Within rev-vdW-DF2, Au₂GeO₃ in No. 11 is found to have an average distance from the Ge site to its 3 nearest neighbors of 1.880 Å.

Ge₂Te₅ in No. 12 was studied in r²SCAN, where its average distance from the Ge site to its 3 nearest neighbors equals 2.742 Å.

Within r²SCAN, Ba₂SbGeAs in No. 11 is found to have an average distance from the Ge site to its 3 nearest neighbors of 2.698 Å.

Ba3Zn2Pb2Ge2 in Cm was studied in r²SCAN, where its average distance from the Ge site to its 3 nearest neighbors equals 2.674 Å.